compound; symmetry; functional; ΔHf [eV/atom]
SrAg3Bi2; C2/m; r2SCAN+rVV10; -0.29